Simulation summary

Sc3ZnO (P63/m), neutral C interstitial, 30-atom cell, from the pure elements
functional: DFT-LDA
remark: doubtful: it includes the strain energy of another functional's geometry
formation energy: -0.3 eV

Ca$_3$Ga$_4$Al$_2$ (C2/m, monoclinic), neutral gallium-site vacancy (4-fold site), 27-atom cell, from the pure elements
functional: r2SCAN meta-GGA
formation energy: 1.5 eV

SrGaSi (I4$_1$md, tetragonal), neutral interstitial carbon atom, 30-atom cell, from the pure elements
functional: AM05
remark: doubtful: it includes the strain energy of another functional's geometry
formation energy: 2.1 eV

Sr$_3$HfAl$_2$O$_9$ (P$\bar{3}$m1, trigonal), neutral oxygen-site vacancy (next to 1 Al and 1 Hf), 45-atom cell, from the pure elements
functional: HSE06 hybrid DFT
remark: doubtful: it includes the strain energy of another functional's geometry
formation energy: -1.5 eV

scheelite lutetium phosphate, neutral interstitial lithium atom, 24-atom cell, from the pure elements
functional: HSE06 hybrid DFT
remark: doubtful: it includes the strain energy of another functional's geometry
formation energy: 3.4 eV

TiTaMoRu (F-43m), neutral Ta-on-Ti antisite, 32-atom cell, from the pure elements
functional: r²SCAN+SOC
formation energy: 0.0 eV

Cr$_2$NbMoN$_4$ (P3m1, trigonal), neutral chromium-site vacancy (site 2 of 2), 32-atom cell, from the pure elements
functional: PET-OMat-S (machine-learned potential)
formation energy: 0.6 eV

Sr2Rh5Zn5 (Pmmm), neutral Ar interstitial, 24-atom cell, from the pure elements
functional: DFT (PBEsol)
formation energy: 4.1 eV

Ce$_2$NiGa$_{10}$ (I4/mmm, tetragonal), neutral interstitial carbon atom, 26-atom cell, from the pure elements
functional: DFT (PBEsol)
formation energy: 2.3 eV

RbPb$_2$Br$_5$ (I4/mcm, tetragonal), neutral interstitial fluorine atom, 32-atom cell, from the pure elements
functional: PBEsol+D3(BJ)
remark: doubtful: it includes the strain energy of another functional's geometry
formation energy: -1.0 eV

CdHgS2 (I-42d), neutral Cd-on-Hg antisite, 32-atom cell, from the pure elements
functional: HSE06 hybrid DFT
remark: doubtful: it includes the strain energy of another functional's geometry
formation energy: -1.1 eV

Ba6PtS5 (C2/m), neutral Ba vacancy (site 2 of 2), 36-atom cell, from the pure elements
functional: MACE-MPA-0+D3(BJ) (machine-learned potential)
formation energy: 3.9 eV

SnGe4Si (Pm), neutral Si-on-Sn antisite (next to 4 Ge), 24-atom cell, from the pure elements
functional: DFT (PBEsol)
formation energy: 0.0 eV

ZrTaC$_2$ (P3m1, trigonal), neutral zirconium-site vacancy (site 3 of 3), 36-atom cell, from the pure elements
functional: PET-MAD-S 1.6 (machine-learned potential)
formation energy: 7.7 eV

Bi$_5$S$_7$ (C2/m, monoclinic), neutral bismuth-site vacancy (site 1 of 3), 36-atom cell, Bi-rich
functional: r2SCAN meta-GGA
formation energy: -1.3 eV

UNi2P2 (I4/mmm), neutral P-on-Ni antisite, 25-atom cell, from the pure elements
functional: HSE06 hybrid DFT
remark: doubtful: it includes the strain energy of another functional's geometry
formation energy: 3.1 eV